Simulation summary

At the r²SCAN level, Nb6Ni16Ge3As4 (R-3m) shows a density of states at the Fermi energy of 0.82 per eV per atom. According to r²SCAN, Ni15Zn12Al2As2 (R-3m, rhombohedral) has a density of states at the Fermi energy of 0.439 per eV per atom.